Calculated properties

[r²SCAN on r²SCAN+rVV10 geometries] LaAlO3 with an amorphous structure, one He atom, at one cell's bottleneck, in a ring of 2 Al, 2 La and 4 O atoms, centred 1.79 Å from the nearest atom of the undisturbed glass, closest contact He to O 2.08 Å (remark: not checked against measurements; a learned potential made the glass): gas permeation barrier, taken as the maximum insertion energy along the easiest path through the glass with respect to the free gas = 1.06 eV, energy barrier for diffusion along the easiest path through the glass (highest point minus lowest-energy site) = 0.88 eV
[r²SCAN+rVV10] GeS2 with an amorphous structure, one N2 molecule, single-cell bottleneck, center-to-nearest-atom distance 2.5 Å in the pristine glass, closest approach 2.93 Å between N and S (remark: not checked against measurements; a learned potential made the glass): gas permeation barrier, taken as the maximum insertion energy along the easiest path through the glass with respect to the free gas = 0.47 eV, energy barrier for diffusion along the easiest path through the glass (highest point minus lowest-energy site) = 0.75 eV, zero-point contribution to the permeation barrier = 0.03 eV
[PBE0-D3(BJ) on r²SCAN+rVV10 geometries] MgSiO3 with an amorphous structure, one Ne atom, at one cell's bottleneck, in a ring of 4 Mg, 1 Si and 5 O atoms, centred 2.02 Å from the nearest atom of the undisturbed glass, closest contact Ne to Mg 2.27 Å (remark: not checked against measurements; a learned potential made the glass; bonds of the glass change; counted from a lower form of the glass): gas permeation barrier, taken as the maximum insertion energy along the easiest path through the glass with respect to the free gas = 1.45 eV, energy barrier for diffusion along the easiest path through the glass (highest point minus lowest-energy site) = 1.50 eV
[rev-vdW-DF2 on r²SCAN+rVV10 geometries] amorphous SiOₓ with x = 1.5 (modelled as Si44O66), one He atom (remark: not checked against measurements; the glass is a bond-switching model): median E_a for permeation (highest transition state on the easiest route through the glass vs. the free gas, n = 5 cells) = 0.21 eV, median E_a for diffusion (highest transition state on the easiest route through the glass vs. the most stable site, n = 5 cells) = 0.27 eV